Calculated properties

Formula	Symmetry	Case	Method	Calculated electronic band gap [eV]
monoclinic Nb2 Ta1	C2/m, #12	+1.5% [100] uniaxial strain, lateral dimensions fixed	rev-vdW-DF2	0.00
trigonal As4 Ca3 Cd2 Cu2	P-3m1, #164	(11-20) in-plane biaxial strain of -1.5%	HISS	1.12
hexagonal As1 Y1 Zn1	P-6m2, #187	-	LDA	0.00
K4IClBr2	I-4	-	GGA-PBEsol	3.97
tetragonal Ca1 Fe2 Si2	I4/mmm, #139	ε_[100] = -1%, uniaxial	SCAN+rVV10	0.00
monoclinic Al1 B2 Ga1 Sb4	Cm, #8	-	HISS+SOC	0.76
Cs2RbTlPd2S4	Cm	+3.38% shear strain between [001] and [010]	r2SCAN+SOC	1.33
tetragonal Ca1 K1 P1	P4/nmm, #129	-	r²SCAN	2.17
β-SrCN2	-	-	r²SCAN	3.55
trigonal Br3 Cs2 K1	P-3m1, #164	-	HSE03	5.16
triclinic Cd1 Cu2 Ge1 S3 Se1	P1, #1	-	evGW0@PBEsol	0.99
orthorhombic Cd2 Hg1 S1 Se3 Zn1	Pmm2, #25	ε_biax = +2.4% in the (001) plane, all other strains zero	M06-SX	1.19